First-principles data

Compound; Space group; Method; Formation energy [eV/atom]
ordered MgS₀.₅Se₀.₂₅Te₀.₂₅; #99; DFT (PBEsol); -1.20
Co2SnGe2; P-3m1; SevenNet-l3i5 (machine-learned potential); -0.06